compound & system & functional & remark & result \\
\hline
bare Ru(0001) & ordered monolayer of the sulfonic acid C12H26O3S (R-SO3H → RSO3* + ½ H2, R = dodecyl), 3.17 molecules per nm², 1 per cell & BEEF-vdW on rev-vdW-DF2 geometries & not checked against measurements & energy of reaction per attached molecule starting from the unfunctionalised substrate and the gas (negative if downhill) -1.97 eV; substrate work function before coating 5.23 eV \\
amorphous mixed oxide of indium, gallium and zinc in the atomic proportions 1:1:4 & O atom (bonded to 1 In, 1 Ga and 2 Zn; 3.67 Å from the defect) at an O vacancy (charge +2; the missing O was bonded to 1 Ga and 3 Zn; nearest metals Zn at 2.2 Å, Zn at 2.4 Å, Ga at 2.4 Å, Zn at 2.6 Å and Ga at 3.1 Å) & DFT (r2SCAN) & not checked against measurements; a learned potential made the glass; without the cell's charged background, about 0.2 eV higher per unit of positive charge; with the core hole its sign may differ & initial-state chemical shift of the O 1s binding energy from its mean in the defect-free film 0.24 eV; ΔEB(O 1s, initial state) with respect to the same site in the defect-free cell 0.20 eV \\
amorphous InGaZnO4 of low density (5.24 g/cm³) & O atom (bonded to 2 In, 1 Ga and 1 Zn; to 2 In and 2 Zn without the defect; 2.20 Å from the defect) at an O vacancy (charge 0; the missing O was bonded to 2 In and 1 Ga; nearest metals In at 1.7 Å, In at 1.8 Å, Ga at 2.2 Å, Ga at 2.9 Å and In at 3.4 Å) & DFT (r2SCAN) & such values missed their lab check; a learned potential made the glass & nuclear quadrupole coupling constant C_Q of ¹⁷O -2.38 MHz; quadrupole asymmetry parameter η 0.83 \\
combined attack by HF(aq) and H3O⁺(aq) on the SiON model cluster Si(NH2)2(OH)-OSiH3 with rupture of the Si–O bond & reactants plus 3 explicit H2O, preformed etchant complex conc. 1 M, associative mechanism & ωB97M-V/SMD//B3LYP-D4 & this method missed its lab check & ΔE(IM3, adduct) relative to separated reactants -194.5 kJ/mol; electronic energy of the fourth transition state relative to the separated reactants (2 H transfers) -171.9 kJ/mol; E(adduct INT4) − E(separated reactants) -179.5 kJ/mol; electronic energy of the fifth transition state relative to the separated reactants (H transfer) -167.3 kJ/mol; electronic energy of the fifth intermediate (adduct) relative to the separated reactants -170.2 kJ/mol; electronic energy of the sixth transition state relative to the separated reactants (Si-O breaks) -161.0 kJ/mol \\